Compound; Case; Method; Remark; Gibbs energy change from the separated reactants to the first intermediate (adduct) at 25 °C [kJ mol⁻¹]; Gibbs free energy of TS2 (Si–Si bond cleavage) relative to the separated reactants at 25 °C [kJ mol⁻¹]; G_rel of intermediate 2 after bond scission and attachment of a new group to the center (25 °C, reference: separated reactants) [kJ mol⁻¹]; Relative free energy ΔG of the bond-cleaved intermediate Int3 bearing a new group on the centre at 25 °C (separated reactants taken as zero) [kJ mol⁻¹]; ΔG(TS4) vs. separated reactants (H transfer, 25 °C) [kJ mol⁻¹]; ΔG_PC relative to isolated reactants (T = 25 °C) [kJ mol⁻¹]
aqueous-phase reaction SiF₃-Si(SiH₃)(GeH₃)₂ + OH⁻ (Si–Si cleavage, SiGe cluster model); 3 further explicit waters, etchant at 1 mol/L, associative path; ωB97M-V/SMD//B3LYP-D4; this method missed its lab check; -72.4; -30.2; -40.5; -26.7; -23.1; -164.9